With scalar-relativistic MP2, we obtain for an isolated system of one neutral scandium atom and one neutral silver atom (lowest electronic state found, relative to the separate atoms) (remark: not checked against measurements) an interaction energy (0.7 Å apart) of 555.2 eV, an interaction energy (0.8 Å apart) of 324.1 eV, an interaction energy (0.9 Å apart) of 197.5 eV, an interaction energy (1 Å apart) of 124.5 eV, an interaction energy (1.1 Å apart) of 79.95 eV and an interaction energy (1.2 Å apart) of 51.75 eV.

With scalar-relativistic LDA, we obtain for an isolated pair of neutral B and Ni atoms (lowest electronic state found, relative to the separate atoms) (remark: not checked against measurements) an interaction energy (0.8 Å apart) of 44.34 eV, an interaction energy (0.9 Å apart) of 23.18 eV, an interaction energy (1 Å apart) of 11.31 eV, an interaction energy (1.1 Å apart) of 4.279 eV, an interaction energy (1.2 Å apart) of -0.021 eV and an interaction energy (1.3 Å apart) of -2.643 eV.

With scalar-relativistic CCSD(T), we obtain for an isolated system of one neutral tin atom and one neutral rhenium atom (lowest electronic state found, relative to the separate atoms) (remark: not checked against measurements; lacks spin-orbit coupling, which matters here) an interaction energy (1.8 Å apart) of 8.758 eV, an interaction energy (2 Å apart) of 2.011 eV, an interaction energy (2.2 Å apart) of -0.798 eV and an interaction energy (2.4 Å apart) of -1.717 eV.

With scalar-relativistic LDA, we obtain for an isolated system of one neutral potassium atom and one neutral lead atom (lowest electronic state found, relative to the separate atoms) (remark: not checked against measurements; lacks spin-orbit coupling, which matters here) an interaction energy (2.8 Å apart) of -1.229 eV.

With scalar-relativistic MP2, we obtain for an isolated system of one neutral neon atom and one neutral yttrium atom (lowest electronic state found, relative to the separate atoms) (remark: not checked against measurements) an interaction energy (2.6 Å apart) of 0.341 eV, an interaction energy (2.8 Å apart) of 0.239 eV, an interaction energy (3 Å apart) of 0.169 eV and an interaction energy (3.25 Å apart) of 0.110 eV.

Calculations on an isolated pair of neutral Kr and Re atoms (lowest electronic state found, relative to the separate atoms) with scalar-relativistic CCSD(T) (remark: not checked against measurements; lacks spin-orbit coupling, which matters here) yield an interaction energy (1.1 Å apart) of 145.8 eV, an interaction energy (1.2 Å apart) of 95.24 eV, an interaction energy (1.3 Å apart) of 63.38 eV, an interaction energy (1.4 Å apart) of 42.64 eV, an interaction energy (1.5 Å apart) of 28.80 eV and an interaction energy (1.6 Å apart) of 19.67 eV.

Calculations on an isolated system of one neutral silicon atom and one neutral tantalum atom (lowest electronic state found, relative to the separate atoms) with scalar-relativistic PBE0 (remark: not checked against measurements) yield an interaction energy (0.25 Å apart) of 9579.2 eV, an interaction energy (0.3 Å apart) of 6077.0 eV, an interaction energy (0.35 Å apart) of 4058.9 eV, an interaction energy (0.4 Å apart) of 2821.8 eV, an interaction energy (0.45 Å apart) of 2010.5 eV and an interaction energy (0.5 Å apart) of 1452.3 eV.

With scalar-relativistic ωB97M-V, we obtain for an isolated pair of neutral Cd and Cs atoms (lowest electronic state found, relative to the separate atoms) (remark: not checked against measurements) an interaction energy (2.4 Å apart) of 2.839 eV, an interaction energy (2.6 Å apart) of 1.711 eV, an interaction energy (2.8 Å apart) of 1.065 eV, an interaction energy (3 Å apart) of 0.655 eV, an interaction energy (3.25 Å apart) of 0.283 eV and an interaction energy (3.5 Å apart) of 0.084 eV.

Calculations on an isolated pair of neutral Ti and Hg atoms (lowest electronic state found, relative to the separate atoms) with scalar-relativistic ωB97M-V (remark: not checked against measurements) yield an interaction energy (0.7 Å apart) of 740.4 eV, an interaction energy (0.8 Å apart) of 437.4 eV, an interaction energy (0.9 Å apart) of 269.3 eV, an interaction energy (1 Å apart) of 171.3 eV, an interaction energy (1.1 Å apart) of 111.4 eV and an interaction energy (1.2 Å apart) of 73.75 eV.

With scalar-relativistic r2SCAN, we obtain for an isolated system of one neutral copper atom and one neutral yttrium atom (lowest electronic state found, relative to the separate atoms) (remark: not checked against measurements) an interaction energy (1.2 Å apart) of 44.19 eV, an interaction energy (1.3 Å apart) of 27.50 eV, an interaction energy (1.4 Å apart) of 16.95 eV, an interaction energy (1.5 Å apart) of 10.31 eV, an interaction energy (1.6 Å apart) of 6.126 eV and an interaction energy (1.8 Å apart) of 1.637 eV.

Calculations on an isolated system of one neutral rhodium atom and one neutral gold atom (lowest electronic state found, relative to the separate atoms) with scalar-relativistic ωB97M-V (remark: not checked against measurements) yield an interaction energy (0.9 Å apart) of 436.6 eV, an interaction energy (1 Å apart) of 268.4 eV, an interaction energy (1.1 Å apart) of 169.0 eV, an interaction energy (1.2 Å apart) of 108.5 eV, an interaction energy (1.3 Å apart) of 69.84 eV and an interaction energy (1.4 Å apart) of 44.78 eV.

With scalar-relativistic ωB97M-V, we obtain for an isolated system of one neutral scandium atom and one neutral zinc atom (lowest electronic state found, relative to the separate atoms) (remark: not checked against measurements) an interaction energy (0.5 Å apart) of 1134.2 eV, an interaction energy (0.6 Å apart) of 597.1 eV, an interaction energy (0.7 Å apart) of 341.2 eV, an interaction energy (0.8 Å apart) of 209.4 eV, an interaction energy (0.9 Å apart) of 134.2 eV and an interaction energy (1 Å apart) of 87.48 eV.

With scalar-relativistic CCSD(T), we obtain for an isolated system of one neutral titanium atom and one neutral tantalum atom (lowest electronic state found, relative to the separate atoms) (remark: not checked against measurements; lacks spin-orbit coupling, which matters here; less sure, as one determinant describes the pair poorly) an interaction energy (1.6 Å apart) of 3.127 eV, an interaction energy (1.8 Å apart) of -0.787 eV and an interaction energy (2 Å apart) of -1.738 eV.

With scalar-relativistic MP2, we obtain for an isolated system of one neutral helium atom and one neutral iron atom (lowest electronic state found, relative to the separate atoms) (remark: not checked against measurements) an interaction energy (2 Å apart) of 0.633 eV, an interaction energy (2.2 Å apart) of 0.505 eV, an interaction energy (2.4 Å apart) of 0.299 eV, an interaction energy (2.6 Å apart) of 0.185 eV, an interaction energy (2.8 Å apart) of 0.111 eV and an interaction energy (3 Å apart) of 0.064 eV.

With scalar-relativistic MP2, we obtain for an isolated system of one neutral hydrogen atom and one neutral bromine atom (lowest electronic state found, relative to the separate atoms) (remark: not checked against measurements) an interaction energy (0.05 Å apart) of 6785.3 eV, an interaction energy (0.07 Å apart) of 4251.4 eV, an interaction energy (0.1 Å apart) of 2494.6 eV, an interaction energy (0.125 Å apart) of 1740.3 eV, an interaction energy (0.15 Å apart) of 1266.8 eV and an interaction energy (0.2 Å apart) of 724.7 eV.

With scalar-relativistic CCSD(T), we obtain for an isolated system of one neutral gallium atom and one neutral antimony atom (lowest electronic state found, relative to the separate atoms) (remark: not checked against measurements) an interaction energy (1.4 Å apart) of 27.59 eV, an interaction energy (1.5 Å apart) of 17.60 eV, an interaction energy (1.6 Å apart) of 10.99 eV, an interaction energy (1.8 Å apart) of 3.657 eV, an interaction energy (2 Å apart) of 0.526 eV and an interaction energy (2.2 Å apart) of -0.781 eV.